Simulation summary

Crystal  System  Method  Remark  Harmonic frequency [cm^-1]
(101)-oriented alpha-cristobalite SiO2 with 4.9 Q3 Si-OH surface sites per nm²  band of the Si-O stretch of O bonded to Hf and Si (mixed with the symmetric N-C stretch of CH3 bonded to N; the lower in wavenumber of 2 such; one mode per cell) at the reacting site after the step Hf-O-H* + SiH(NMe2)3 → Hf-O-SiH(NMe2)2* + HNMe2 (earlier: HfCl4 binds at O-H and loses Cl as HCl, then H2O replaces the grafted group's Cl with OH, releasing HCl (three times)), 1.6 nm² supercell  rev-vdW-DF2  such values missed their lab check in r2SCAN+rVV10; the product may have lower forms  908